First-principles data

bare W(110), reaction Mo(NMe2)4 → C8H23MoN4* + H* (by C-H scission; Mo(NMe2)4 = tetrakis(dimethylamido)molybdenum) at a full inhibitor layer of acetic acid (bound by AcOH → C2H3O2* + ½ H2; 7.4 per nm²), less one molecule per cell,, 1.48 nm² cell by r²SCAN+rVV10 (remark: an unconfirmed saddle; the inhibitors move aside, over an unknown barrier) → reacting C-H distance at the transition state 1.91 Å, reacting H-W distance at the transition state 1.85 Å, reacting C-W distance at the transition state 3.64 Å